Calculated properties

monoclinic F1 Ho1 Mo1 O4 (space group #14), calculated at 600 K by r2SCAN => phonon thermal conductivity along the a axis 1.5 W/mK, lattice contribution to the b-axis thermal conductivity 1.4 W/mK, lattice thermal conductivity κ_l in the c direction 1.7 W/mK